crystal	case	theory	remark	result
dissociation of adsorbed CH<sub>2</sub>C(CH)CH<sub>2</sub> into adsorbed CH<sub>2</sub>CCH and CH<sub>2</sub> on the Al-terminated Ni<sub>2</sub>Al<sub>3</sub>(10-11) surface	-	harmonic transition-state theory on optB88-vdW//rev-vdW-DF2	the same calculation in rev-vdW-DF2 missed its lab check on barriers	base-10 logarithm of the forward reaction rate constant in s⁻¹ at 200 °C -3.6; base-10 logarithm of the forward reaction rate constant in s⁻¹ at 300 °C -0.7; base-10 logarithm of the forward reaction rate constant in s⁻¹ at 400 °C 1.4; lg(k<sub>rev</sub>/s⁻¹) at 300 °C, site-normalised, unit coverages -2.6
surface reaction Mo(NH<sub>3</sub>)(PF<sub>3</sub>)<sub>2</sub>(ads) → Mo(PF<sub>3</sub>)<sub>2</sub>(ads) + NH<sub>3</sub>(ads) on Mo/N-terminated β-Mo<sub>2</sub>N(001)	-	harmonic transition-state theory on optB88-vdW//rev-vdW-DF2	the same calculation in rev-vdW-DF2 missed its lab check on barriers	base-10 logarithm of the forward reaction rate constant in s⁻¹ at 200 °C 5.8; base-10 logarithm of the forward reaction rate constant in s⁻¹ at 300 °C 7.1; base-10 logarithm of the forward reaction rate constant in s⁻¹ at 400 °C 8.1
reaction Sc(Me-amd)Cp2* → Sc(Me-amd)(Cp)* + (Cp)* on Al/Sc-terminated Al3Sc(111) precovered with 6.9 CH3 per nm²	2.03 nm² cell, Me-amd: N,N'-dimethylacetamidinate	harmonic transition-state theory on r2SCAN+rVV10//rev-vdW-DF2	the same calculation in rev-vdW-DF2 missed its lab check on clean surfaces' barriers; only an estimate, as no saddle converged; may be too fast, as any rise to the separated fragments isn't counted	base-10 logarithm of the forward reaction rate constant in s⁻¹ at 200 °C -9.0; base-10 logarithm of the forward reaction rate constant in s⁻¹ at 300 °C -5.4; base-10 logarithm of the forward reaction rate constant in s⁻¹ at 400 °C -2.9; log10 of the probability of reaction per impinging gas molecule at 300 °C, provided the layer does not block it -18.5
reaction Rh(MeCp)(chd)* → Rh(chd)* + (MeCp)* on Rh(111) precovered with 5.7 NH per nm²	1.57 nm² cell, chd: 1,3-cyclohexadiene	harmonic transition-state theory on RPBE//rev-vdW-DF2	the barrier may be far too high, as the path may not begin at the reactant's lowest pose; DFT didn't follow the whole path; may be too fast, as any rise to the separated fragments isn't counted; the reactant is unbound in this method, so this means little	base-10 logarithm of the forward reaction rate constant in s⁻¹ at 200 °C -15.0; base-10 logarithm of the forward reaction rate constant in s⁻¹ at 300 °C -10.3; base-10 logarithm of the forward reaction rate constant in s⁻¹ at 400 °C -7.0
cleavage of RuCl2(CO)3* into RuCl(CO)3* + Cl* on a RuAl(100) slab terminated by Al and pre-covered by 5.6 CH3 per nm²	A = 1.07 nm²	harmonic transition-state theory on r2SCAN+rVV10//rev-vdW-DF2	the same calculation in rev-vdW-DF2 missed its lab check on clean surfaces' barriers; the layer rearranges into a higher form than its reference, and a lower one may exist; may be too fast, as any rise to the separated fragments isn't counted	base-10 logarithm of the forward reaction rate constant in s⁻¹ at 200 °C 6.3; base-10 logarithm of the forward reaction rate constant in s⁻¹ at 300 °C 7.4; base-10 logarithm of the forward reaction rate constant in s⁻¹ at 400 °C 8.1
reaction Mo(N(CH3)2)4* → Mo(CH3NCH2)(N(CH3)2)3* + H* on Si-terminated tetragonal MoSi2(112)	-	harmonic transition-state theory on RPBE//rev-vdW-DF2	-	base-10 logarithm of the forward reaction rate constant in s⁻¹ at 200 °C 1.6; base-10 logarithm of the forward reaction rate constant in s⁻¹ at 300 °C 3.6; base-10 logarithm of the forward reaction rate constant in s⁻¹ at 400 °C 5.0; lg(k<sub>rev</sub>/s⁻¹) at 300 °C, site-normalised, unit coverages -0.4; log10 of the reaction probability per gas-surface collision at 300 °C -18.4
reaction Hf(MeCp)2(CH3)* → Hf(MeCp)2* + CH3* on Hf/N-terminated HfN(100)	-	harmonic transition-state theory on rev-vdW-DF2	this method missed its lab check on barriers	base-10 logarithm of the forward reaction rate constant in s⁻¹ at 200 °C 7.2; base-10 logarithm of the forward reaction rate constant in s⁻¹ at 300 °C 8.3; base-10 logarithm of the forward reaction rate constant in s⁻¹ at 400 °C 9.0; lg(k<sub>rev</sub>/s⁻¹) at 300 °C, site-normalised, unit coverages 5.8
dissociation of adsorbed Ta(CO)<sub>3</sub> to adsorbed Ta(CO)<sub>2</sub> and CO on N-terminated ε-TaN(10-11)	-	harmonic transition-state theory on rev-vdW-DF2	this method missed its lab check on barriers	base-10 logarithm of the forward reaction rate constant in s⁻¹ at 200 °C 8.7; base-10 logarithm of the forward reaction rate constant in s⁻¹ at 300 °C 9.3; base-10 logarithm of the forward reaction rate constant in s⁻¹ at 400 °C 9.8; lg(k<sub>rev</sub>/s⁻¹) at 300 °C, site-normalised, unit coverages 9.7